Simulation summary

[rev-vdW-DF2] Si-precovered Ir(111) (7.8 Si per nm²) with adsorbed Si2H6, in-plane cell area 1.03 nm² (remark: this method missed its lab check on clean surfaces): E_ads (negative if bound) = -0.34 eV
[RPBE-D3//r2SCAN+rVV10] PCl3 adsorbed on α-cristobalite SiO2(101) with 2.4 OSiMe3 and 2.4 OH per nm², coverage 0.61 per nm², intact (remark: not checked against measurements; distant slab atoms move, so it may depend on the cell's size; one of several forms of this termination): adsorption energy E_ads (negative = exothermic) = -0.34 eV
[r2SCAN+rVV10//rev-vdW-DF2] Si(CH3)3(N(C(CH3)(NCH3))(CH3)) in the adsorbed state on the (0001) face of Ru (remark: the same calculation in rev-vdW-DF2 missed its lab check): E_ads (negative if bound) = -2.45 eV, formation energy relative to CH4(g), NH3(g), SiH4(g) and H2(g) = 3.14 eV
[ωB97M-V//r2SCAN+rVV10] CF4 adsorbed on bare Si(100), with buckled dimers (p(2×2)), coverage 0.85 per nm², intact (remark: the same calculation in r2SCAN+rVV10 missed its lab check): adsorption energy E_ads (negative = exothermic) = -0.23 eV